Calculated properties

Task: estimate the DFT (r2SCAN) result for the (001) surface of CaCuO2 [Cmcm] (3.8 Å film).
Answer: IP 4.61 eV

Q: What does SOGGA give for Cr_Fe in B2 Fe3 Zr1 [P6/mmm] (1 in 18) (remark: doubtful: it includes the strain energy of another functional's geometry)?
A: The substitution energy is 0.61 eV.

Q: What does r2SCAN+rVV10 give for a sheet of W2SnS5Te [Cm] (2 layers)?
A: The cleavage energy is 0.37 J m⁻².

Task: estimate the MS-PBEl result for Se_O in MgAl₂O₄ spinel (3.12% Se).
Answer: computed largest spacing between adjacent energy levels near the Fermi level 4.327 eV and computed energy separation between the highest filled and lowest empty states 4.327 eV

Q: What does HSEsol+SOC give for the (010) surface of KHg2AlS4 [I222] (11.2 Å film)?
A: The IP is 6.89 eV.

Q: What does DFT (PBEsol) give for Au1 Ir1 Nb3 V3 [R3]?
A: The density of states N(E) averaged over approximately EF ± 0.4 eV is 1.052 states/eV per atom, the G_VRH is 94.14 GPa, the polycrystalline Young's modulus (Hill) is 247.6 GPa, the maximum zone-centre vibrational frequency of the computational cell is 298.9 cm-1, the energy of mixing ΔE_mix (reference states: V₆IrAu and Nb₆IrAu, both in space group Pm3̄) is 38.15 meV/atom and the Poisson's ratio (Hill) is 0.315.

Task: estimate the DFT (r2SCAN) result for In_Cu in chalcopyrite-type CuPN₂ (1 in 8) (remark: doubtful).
Answer: substitution energy 3.79 eV

Task: estimate the HISS result for the (110) surface of ZnMoO4 [P2/c] (3.6 Å film).
Answer: conduction band minimum below the vacuum level 3.71 eV